Calculated properties

Formula	Case	Theory	Remark	Result
reaction MoO$_2$I$_2$⁺(g) → MoOI$_2$(g) + O⁺(g)	-	ωB97M-V//ωB97X-D3(BJ)	not checked against measurements	E$_{diss}$ at 0 K 9.58 eV
MoOI$_4$* → MoOI$_3$* + I* on the Si-terminated Mo$_3$Si(110) surface	-	harmonic transition-state theory on optB88-vdW//rev-vdW-DF2	the same calculation in rev-vdW-DF2 missed its lab check on barriers	log10 of the forward rate constant in s⁻¹ at 200 °C 11.2; log10 of the forward rate constant in s⁻¹ at 300 °C 11.4; log10 of the forward rate constant in s⁻¹ at 400 °C 11.5; log₁₀(k_−1/s⁻¹), reverse step, per site with θ = 1 for each reacting adsorbate, T = 300 °C 1.6; log10 of the reactive sticking coefficient at 300 °C 0.0
Ge(001)-(2×1):H surface	band of the bend of GeH bonded to two Ge (mixed with the bend of H bonded to two Ge; the lower in wavenumber of 2 such; one mode per cell) at the reacting site after the step H* + H* → H2(g) (with both atoms from the first of two neighbouring top atoms that aren't dimerised (GeH-H and GeH-H); each site atom also has an outer H), 2.6 nm² cell	GGA-PBEsol	the product may have lower forms	harmonic frequency 347 cm^-1
gaseous dimanganese decacarbonyl (Mn2(CO)10)	O atom (bonded to C; one of 10 alike), isolated molecule	r²SCAN on r²SCAN+rVV10 geometries	-	ground-state Bader charge of O -1.14 e; Bader charge on core-ionised O, counting the hole's positive charge -0.68 e; spread of initial-state O 1s binding-energy shifts over like sites (maximum minus minimum) 0.33 eV